| Crystal | Functional | High-frequency dielectric constant ε∞ |
|---|---|---|
| holmium orthoferrite (HoFeO₃) | hybrid DFT (HSE06) | 4.96 |